Simulation summary

According to DFT-r2SCAN, SrNi2Ir3 in P6/mmm has a ρλ along the worst axis of 10.7 ×10⁻¹⁶ Ω m².